DFT results

compound & symmetry & method & result \\
\hline
hexagonal PrAuSn & P6$_{3}$/mmc & DFT (r2SCAN) & Pr 5d electron count per atom (filled states) 2.1; occupied Pr 5d band centre relative to E$_{F}$ -2.55 eV; Au 5d electron count per atom (filled states) 9.6; occupied Au 5d band centre relative to E$_{F}$ -5.13 eV; Sn 5s electron count per atom (filled states) 1.4; occupied Sn 5s band centre relative to E$_{F}$ -7.90 eV \\
monoclinic RbTl$_{2}$TaI$_{8}$ & P2/m & r2SCAN+rVV10 & Rb 4p electron count per atom (filled states) 6.0; occupied Rb 4p band center relative to the valence band maximum -10.79 eV; Tl 6s electron count per atom (filled states) 1.9; occupied Tl 6s band center relative to the valence band maximum -4.35 eV; Tl 6p electron count per atom (filled states) 1.1; Ta 5d electron count per atom (filled states) 3.6 \\
tetragonal SrFeCl$_{4}$ & I4$_{1}$22 & r2SCAN+U+rVV10 & Fe 3d electron count per atom (filled states) 6.2; occupied Fe 3d band center relative to the valence band maximum -3.62 eV; Cl 3p electron count per atom (filled states) 5.7; occupied Cl 3p band center relative to the valence band maximum -2.60 eV \\
orthorhombic KAg$_{2}$NbSe$_{4}$ & Ama2 & r2SCAN+rVV10 & Se 4p electron count per atom (filled states) 4.6; occupied Se 4p band center relative to the valence band maximum -2.51 eV \\
monoclinic Ba$_{2}$LaSbO$_{6}$ & C2/m & DFT (r2SCAN) & Ba 5p electron count per atom (filled states) 5.9; occupied Ba 5p band center relative to the valence band maximum -10.72 eV; La 5d electron count per atom (filled states) 1.4; occupied La 5d band center relative to the valence band maximum -2.20 eV; La 4f electron count per atom (filled states) 0.3; occupied La 4f band center relative to the valence band maximum -1.17 eV \\
AgZn4Ga3 & C2/m & DFT (r2SCAN) & Ag 4d electron count per atom (filled states) 9.7; occupied Ag 4d band centre relative to E$_{F}$ -5.54 eV; Zn 3d electron count per atom (filled states) 10; occupied Zn 3d band centre relative to E$_{F}$ -7.86 eV; Ga 4s electron count per atom (filled states) 1.4; occupied Ga 4s band centre relative to E$_{F}$ -6.39 eV \\
triclinic C$_{17}$H$_{13}$BrO$_{2}$Se & P$\bar{1}$ & r2SCAN+rVV10 & C 2p electron count per atom (filled states) 2.8; occupied C 2p band center relative to the valence band maximum -4.89 eV; H 1s electron count per atom (filled states) 0.7; occupied H 1s band center relative to the valence band maximum -5.78 eV; O 2p electron count per atom (filled states) 4.5; occupied O 2p band center relative to the valence band maximum -3.03 eV \\
MnPt12In3 & P4/mmm & DFT (r2SCAN) & In 5p electron count per atom (filled states) 2.1; occupied In 5p band centre relative to E$_{F}$ -4.76 eV \\
Sr2HoMoO6 & P21/c & r2SCAN+U & Ho 5d electron count per atom (filled states) 1.3; occupied Ho 5d band center relative to the valence band maximum -4.02 eV; Mo 4d electron count per atom (filled states) 3.5; occupied Mo 4d band center relative to the valence band maximum -4.93 eV; O 2p electron count per atom (filled states) 5.0; occupied O 2p band center relative to the valence band maximum -3.45 eV \\
cubic AuBiSb & P2$_{1}$3 & r2SCAN+rVV10 & Sb 5s electron count per atom (filled states) 1.8; occupied Sb 5s band centre relative to E$_{F}$ -9.22 eV; Sb 5p electron count per atom (filled states) 3.4; occupied Sb 5p band centre relative to E$_{F}$ -3.15 eV \\
monoclinic Ba$_{2}$AgZn$_{6}$Al & C2/m & DFT (r2SCAN) & Ba 5p electron count per atom (filled states) 6.0; occupied Ba 5p band centre relative to E$_{F}$ -14.04 eV; Ag 4d electron count per atom (filled states) 9.8; occupied Ag 4d band centre relative to E$_{F}$ -5.18 eV; Zn 3d electron count per atom (filled states) 10; occupied Zn 3d band centre relative to E$_{F}$ -7.53 eV \\
triclinic K$_{2}$Mn(SO$_{4}$)$_{2}$·4H$_{2}$O & P$\bar{1}$ & r2SCAN+U & S 3p electron count per atom (filled states) 1.2; occupied S 3p band center relative to the valence band maximum -6.74 eV; O 2p electron count per atom (filled states) 5.0; occupied O 2p band center relative to the valence band maximum -4.00 eV \\
HfTiO4 & P21212 & DFT (r2SCAN) & Hf 5d electron count per atom (filled states) 1.7; occupied Hf 5d band center relative to the valence band maximum -3.22 eV; Ti 3d electron count per atom (filled states) 1.9; occupied Ti 3d band center relative to the valence band maximum -3.10 eV; O 2p electron count per atom (filled states) 4.9; occupied O 2p band center relative to the valence band maximum -2.22 eV \\
FrNaFe2Cl8 & C2/m & r2SCAN+U+rVV10 & Fe 3d electron count per atom (filled states) 5.8; occupied Fe 3d band center relative to the valence band maximum -5.19 eV; Cl 3p electron count per atom (filled states) 5.6; occupied Cl 3p band center relative to the valence band maximum -1.34 eV \\
tetragonal Ti$_{2}$MoGe & P4/mmm & DFT (r2SCAN) & Ge 4p electron count per atom (filled states) 3.1; occupied Ge 4p band centre relative to E$_{F}$ -3.43 eV \\
tetragonal La$_{5}$Rh$_{2}$Ag & I4/mcm & DFT (r2SCAN) & La 5d electron count per atom (filled states) 2.2; occupied La 5d band centre relative to E$_{F}$ -1.77 eV; La 4f electron count per atom (filled states) 0.2; occupied La 4f band centre relative to E$_{F}$ -1.73 eV; Rh 4d electron count per atom (filled states) 8.3; occupied Rh 4d band centre relative to E$_{F}$ -2.67 eV \\
La2Rh2Sb & Immm & DFT (r2SCAN) & La 5d electron count per atom (filled states) 2.1; occupied La 5d band centre relative to E$_{F}$ -2.41 eV; La 4f electron count per atom (filled states) 0.2; occupied La 4f band centre relative to E$_{F}$ -1.64 eV; Rh 4d electron count per atom (filled states) 8.4; occupied Rh 4d band centre relative to E$_{F}$ -2.12 eV \\
orthorhombic Sr$_{2}$GaGe & Amm2 & DFT (r2SCAN) & Ga 4s electron count per atom (filled states) 1.4; occupied Ga 4s band centre relative to E$_{F}$ -5.78 eV; Ga 4p electron count per atom (filled states) 2.8; occupied Ga 4p band centre relative to E$_{F}$ -1.54 eV; Ge 4s electron count per atom (filled states) 1.5; occupied Ge 4s band centre relative to E$_{F}$ -7.91 eV \\
triclinic CrH$_{16}$C$_{8}$O$_{2}$Br$_{2}$ & P$\bar{1}$ & r2SCAN+rVV10 & O 2p electron count per atom (filled states) 4.1; occupied O 2p band center relative to the valence band maximum -6.39 eV; Br 4p electron count per atom (filled states) 5.6; occupied Br 4p band center relative to the valence band maximum -3.23 eV \\
Gd2OSeF2 & P63/m & DFT (r2SCAN) & Gd 5d electron count per atom (filled states) 1.3; occupied Gd 5d band center relative to the valence band maximum -3.72 eV; Gd 4f electron count per atom (filled states) 7.1; occupied Gd 4f band center relative to the valence band maximum -3.89 eV; O 2p electron count per atom (filled states) 4.8; occupied O 2p band center relative to the valence band maximum -2.82 eV \\
monoclinic Cs$_{2}$VTeSe$_{2}$ & C2/m & r2SCAN+rVV10 & Cs 5p electron count per atom (filled states) 6.0; occupied Cs 5p band center relative to the valence band maximum -8.58 eV; V 3d electron count per atom (filled states) 3.8; occupied V 3d band center relative to the valence band maximum -1.97 eV; Te 5s electron count per atom (filled states) 1.8; occupied Te 5s band center relative to the valence band maximum -10.28 eV \\
monoclinic ordered SrIn$_{0.5}$Al$_{1.5}$ & Cm & DFT (r2SCAN) & In 5s electron count per atom (filled states) 1.2; occupied In 5s band centre relative to E$_{F}$ -6.13 eV; In 5p electron count per atom (filled states) 2.6; occupied In 5p band centre relative to E$_{F}$ -2.52 eV; Al 3p electron count per atom (filled states) 2.5; occupied Al 3p band centre relative to E$_{F}$ -2.56 eV \\
cubic MnCoRhSb & F$\bar{4}$3m & DFT (r2SCAN) & Sb 5s electron count per atom (filled states) 1.5; occupied Sb 5s band centre relative to E$_{F}$ -11.34 eV; Sb 5p electron count per atom (filled states) 3.6; occupied Sb 5p band centre relative to E$_{F}$ -5.24 eV \\
Ca2Rh3IrAs4 & P-4m2 & DFT (r2SCAN) & Rh 4d electron count per atom (filled states) 8.4; occupied Rh 4d band centre relative to E$_{F}$ -3.02 eV; Ir 5d electron count per atom (filled states) 8.0; occupied Ir 5d band centre relative to E$_{F}$ -3.26 eV; As 4s electron count per atom (filled states) 1.6; occupied As 4s band centre relative to E$_{F}$ -12.11 eV \\
monoclinic La$_{6}$SbP$_{2}$Se$_{3}$ & C2/m & r2SCAN+rVV10 & La 5d electron count per atom (filled states) 2.0; La 4f electron count per atom (filled states) 0.2; occupied La 4f band centre relative to E$_{F}$ -2.32 eV; Sb 5s electron count per atom (filled states) 1.4; occupied Sb 5s band centre relative to E$_{F}$ -9.20 eV; Sb 5p electron count per atom (filled states) 3.6 \\
monoclinic AuZn$_{2}$Ga$_{8}$ & C2/m & DFT (r2SCAN) & Au 5d electron count per atom (filled states) 9.5; occupied Au 5d band centre relative to E$_{F}$ -5.80 eV; Zn 3d electron count per atom (filled states) 10; occupied Zn 3d band centre relative to E$_{F}$ -7.97 eV; Ga 4s electron count per atom (filled states) 1.2; occupied Ga 4s band centre relative to E$_{F}$ -6.10 eV \\
monoclinic K$_{2}$MnPO$_{3}$F$_{4}$ & P2$_{1}$/c & r2SCAN+U & K 3p electron count per atom (filled states) 6.0; occupied K 3p band center relative to the valence band maximum -11.62 eV; Mn 3d electron count per atom (filled states) 4.8; occupied Mn 3d band center relative to the valence band maximum -3.52 eV; P 3p electron count per atom (filled states) 1.1; occupied P 3p band center relative to the valence band maximum -5.65 eV \\
trigonal Cs$_{3}$Ag$_{2}$PdCl$_{9}$ & P$\bar{3}$m1 & r2SCAN+rVV10 & Cl 3p electron count per atom (filled states) 5.5; occupied Cl 3p band centre relative to E$_{F}$ -2.52 eV \\
monoclinic Ag(O$_{2}$)$_{2}$F & C2/m & r2SCAN+rVV10 & Ag 4d electron count per atom (filled states) 9.7; occupied Ag 4d band center relative to the valence band maximum -2.00 eV; O 2p electron count per atom (filled states) 3.8; occupied O 2p band center relative to the valence band maximum -6.07 eV; F 2p electron count per atom (filled states) 5.7; occupied F 2p band center relative to the valence band maximum -3.47 eV \\
HgB4O6F2 & P-1 & DFT (r2SCAN) & Hg 5d electron count per atom (filled states) 9.9; occupied Hg 5d band center relative to the valence band maximum -4.26 eV; B 2p electron count per atom (filled states) 1.0; occupied B 2p band center relative to the valence band maximum -5.17 eV; O 2p electron count per atom (filled states) 4.9; occupied O 2p band center relative to the valence band maximum -3.11 eV \\
KTc2Cl11 & P-1 & r2SCAN+rVV10 & K 3p electron count per atom (filled states) 6.0; occupied K 3p band centre relative to E$_{F}$ -12.03 eV; Tc 4d electron count per atom (filled states) 5.1; occupied Tc 4d band centre relative to E$_{F}$ -3.57 eV; Cl 3p electron count per atom (filled states) 5.3; occupied Cl 3p band centre relative to E$_{F}$ -2.46 eV \\
trigonal Ti$_{4}$Ga$_{2}$CO & P$\bar{3}$m1 & DFT (r2SCAN) & C 2p electron count per atom (filled states) 3.3; occupied C 2p band centre relative to E$_{F}$ -3.53 eV; O 2p electron count per atom (filled states) 4.9; occupied O 2p band centre relative to E$_{F}$ -7.92 eV \\